(101̄0) hexagonal Hf₂Co₃Ge surface (space group P6₃/mmc, No. 194), thickness t = 12.9 Å
functional: DFT-HSE06
remark: doubtful: it includes the strain energy of another functional's geometry
E_surf: 2.56 J/m²

(100) tetragonal EuAu₂Ge₂ surface (space group I4/mmm, No. 139), thickness t = 6.6 Å
functional: DFT-HSE06
remark: doubtful: it includes the strain energy of another functional's geometry
E_surf: 0.86 J/m²

(110) monoclinic Cs₂NbBr₂I₄ surface (space group C2/m, No. 12), thickness t = 20.4 Å
functional: PET-OMat-S (machine-learned potential)
E_surf: 0.05 J/m²

(110) tetragonal Ti₂Al₃ surface (space group P4/m, No. 83), thickness t = 13.3 Å
functional: DFT-r2SCAN
E_surf: 2.36 J/m²

(112̄0) rhombohedral CdGaSbSe surface (space group R3m, No. 160), thickness t = 10.8 Å
functional: r2SCAN+SOC
remark: doubtful: it includes the strain energy of another functional's geometry
E_surf: 0.43 J/m²

(101̄0) hexagonal GdCuIn surface (space group P6̄2m, No. 189), thickness t = 12.8 Å
functional: DFT-PBEsol
E_surf: 1.40 J/m²

ZrAgAl (space group P-6m2), (11-20) surface, 6.7 Å film
functional: r2SCAN+rVV10+SOC
remark: doubtful: it includes the strain energy of another functional's geometry
E_surf: 1.90 J/m²

(110) monoclinic Ta₅Cu surface (space group C2/m, No. 12), thickness t = 6.4 Å
functional: HSE12s
remark: doubtful: it includes the strain energy of another functional's geometry
E_surf: 2.82 J/m²

(010) monoclinic La₂Co₂Ge₂N surface (space group C2/m, No. 12), thickness t = 5.9 Å
functional: DFT-HSE06
remark: doubtful: it includes the strain energy of another functional's geometry
E_surf: 1.42 J/m²

(110) B2 SmRh surface, thickness t = 4.8 Å
functional: PBEsol+SOC
E_surf: 0.95 J/m²

(001) monoclinic Rb₂MoO₂S₂ surface (space group C2/c, No. 15), thickness t = 12.7 Å
functional: DFT-PBEsol
E_surf: 0.13 J/m²

(100) orthorhombic Pt₂Cu surface (space group Cmcm, No. 63), thickness t = 7.5 Å
functional: DFT-HSE06
remark: doubtful: it includes the strain energy of another functional's geometry
E_surf: 1.85 J/m²

(100) tetragonal Pt₄Au surface (space group I4/m, No. 87), thickness t = 9.4 Å
functional: HISS
remark: doubtful: it includes the strain energy of another functional's geometry
E_surf: 1.96 J/m²

(100) tetragonal Pt₃Cu₄ surface (space group I4/mmm, No. 139), thickness t = 6.8 Å
functional: DFT-PBEsol
E_surf: 2.05 J/m²

(010) monoclinic CuHgInTe₃ surface (space group Cm, No. 8), thickness t = 4.4 Å
functional: DFT-r2SCAN
E_surf: 0.23 J/m²

La4YAu5 (space group P4/mmm), (110) surface, 7.8 Å film
functional: DFT-HSE06
remark: doubtful: it includes the strain energy of another functional's geometry
E_surf: 0.83 J/m²